Calculated properties

crystal; system; method; d(C–O) in the adsorbate [angstrom]; d(Al–N) in the adsorbate [angstrom]; longest carbon-nitrogen bond length in the adsorbate [angstrom]; longest aluminum-chlorine bond length in the adsorbate [angstrom]
Al(dmap)Cl2 adsorbed on Al/Cu-terminated η2-CuAl(001) (axes b < c < a); dmap: 1-dimethylamino-2-propoxide; rev-vdW-DF2; 1.44; 2.09; 1.49; 2.44